First-principles data

r²SCAN on HSE06 geometries run on monoclinic HfO2 (space group P21/c), S on O's site next to interstitial F, charge 0, spin 1/2, on the O site with 3 Hf at a mean 2.08 Å, about C1 symmetry, nucleus: Hf with 7 O at 2.10 to 2.25 Å and 1 S at 2.55 Å, 2.55 Å from the atom with the most spin (remark: this charge is never the stable one) finished: net unpaired spin inside the atomic Voronoi polyhedron = -0.002 electrons
r²SCAN on HSE06 geometries run on 4H-SiC (space group P63mc), C on Si's site next to Mg on Si's site, 4H polytype, charge 0, spin 1, on the hexagonal site of Si and the quasi-cubic site of Si, about C1 symmetry, nucleus: Si with 4 C at 1.86 to 1.89 Å, 1.86 Å from the atom with the most spin (remark: the ground state is unsure) finished: net unpaired spin inside the atomic Voronoi polyhedron = 0.004 electrons